YPbPS (P4/mmm, no. 123) by PBEsol -> DOS within ~0.2 eV of EF 0.070 states/eV per atom, G_Hill 42.99 GPa, Hill-averaged Young's modulus 108.5 GPa, stiffness matrix element C11 140.2 GPa, stiffness matrix element C12 74.84 GPa, stiffness matrix element C13 21.14 GPa
willemite-II silicon nitride, neutral Si-on-N antisite defect (SiN), cell size N_atoms = 28 by PBEsol -> theoretical widest band gap in the vicinity of the Fermi level 1.793 eV, theoretical E_gap (HOMO-LUMO) 0.265 eV [experiment: undoped Si3N4 (amorphous): band gap 5.0 eV (approximate value)]
Cs₂SnPbI₆ (Pmn2₁, no. 31) by r2SCAN (remark: doubtful: it includes the strain energy of another functional's geometry) -> enthalpy of mixing ΔH_mix from the Pnma end members CsPbI₃ and CsSnI₃ 0.078 meV per atom
silver (Fm3̄m, no. 225), substitutional Pt atom (PtAg), on 1 of 27 sublattice sites by PBEsol (remark: doubtful) -> substitution energy E_sub -0.21 eV
MnP-type NiSi (Pnma), (001) surface, 8.3 Å film by PBEsol -> avg. NN distance rNN 2.251 Å, slab thickness between the outermost nuclei 6.749 Å, separation of the closest pair of atoms 2.213 Å
(1 1 0) alpha-tungsten monoboride surface (I4₁/amd, no. 141), film thickness 6.6 Å by r2SCAN -> surface formation energy 2.36 J/m²
BaPt₂S₃ (P4₁2₁2, no. 92), neutral vacancy on the Pt sublattice (VPt), cell size N_atoms = 24 by PBE (remark: doubtful: the moment doesn't fit the electron count, so bands are partly filled on this k-mesh) -> total spin magnetic moment of the cell 1.463 μB, maximum site-projected spin moment 0.247 μB
loellingite iron diarsenide, neutral H interstitial (Hᵢ), cell size N_atoms = 24 by PBEsol -> total spin magnetic moment of the cell 0.983 μB, maximum site-projected spin moment 0.312 μB
(101̄0) Re₃Co surface (P6₃/mmc, no. 194), film thickness 9.2 Å by r2SCAN+rVV10 -> surface formation energy 3.85 J/m²
(1 0 0) lithium orthoantimonate surface (I4/mmm, no. 139), film thickness 10.4 Å by LDA -> theoretical min. direct gap 1.702 eV
HfZrCN (P3m1, no. 156), neutral C-on-N antisite defect (CN), cell size N_atoms = 36 by r2SCAN -> DOS within ~0.4 eV of EF 0.287 states/eV per atom
BaSr₃Sn₄O₁₂ (Pmm2, no. 25) by rigid-ion Morse (force field) -> maximum zone-centre vibrational frequency of the computational cell 862.6 1/cm, enthalpy of mixing ΔH_mix from the Imma end members SrSnO₃ and BaSnO₃ 3.775 meV per atom
Au₅CuSn₆ (P3̄m1, no. 164) by PET-OMAD-S (machine-learned potential) -> G_Hill 25.77 GPa, Hill-averaged Young's modulus 70.24 GPa, stiffness matrix element C11 110.5 GPa, stiffness matrix element C12 73.75 GPa, stiffness matrix element C13 62.48 GPa, stiffness matrix element C33 152.9 GPa
WMoSe2Te2 (P3m1), neutral Te-on-Se antisite (next to 3 W), 24-atom cell, from the pure elements by LAK (remark: doubtful: it includes the strain energy of another functional's geometry) -> ΔEf 0.99 eV
(1 0 0) HfNi₂Si₂ surface (I4/mmm, no. 139), film thickness 3.8 Å by SevenNet-l3i5 (machine-learned potential) -> surface formation energy 1.63 J/m²
(112̄0) WC-type niobium nitride surface (P6̄m2, no. 187), film thickness 8.8 Å by PBEsol -> work function φ 4.14 eV [experiment: NbN (phase not stated): work function 3.92 eV]
(1 1 0) HfTi₃N₄ surface (P4/mmm, no. 123), film thickness 8.7 Å by PBE -> surface formation energy 1.29 J/m²
(0 0 1) Li₄RhH₄ surface (I4/m, no. 87), film thickness 8.0 Å by r2SCAN -> DOS within ~0.2 eV of EF 0.163 states/eV per atom
HfMoAs2 (Imm2) by AM05 -> DOS within ~0.2 eV of EF 0.195 states/eV per atom, average electron speed at the Fermi level 3.199 10⁵ m/s
(0 0 1) B1 scandium nitride surface, film thickness 4.5 Å by HSE06+D3(BJ) -> ionisation energy 3.88 eV
Li₄Ag₂PbBi (R3m, no. 160), Al dopant on a Li site (AlLi) (next to 4 Ag and 4 Li), on 1 of 16 sublattice sites by PBE (remark: doubtful: it includes the strain energy of another functional's geometry) -> substitution energy E_sub 1.09 eV
(112̄0) LiCuS surface (P6₃/mmc, no. 194), film thickness 7.8 Å by B3LYP -> theoretical min. direct gap 3.880 eV
Hf₃CN₂ (P3̄m1, no. 164), O dopant on a N site (ON), on 1 of 8 sublattice sites by PBEsol -> substitution energy E_sub -1.11 eV
Mo3Sb7 (Im-3m) by PBEsol (remark: doubtful) -> DOS within ~0.4 eV of EF 0.706 states/eV per atom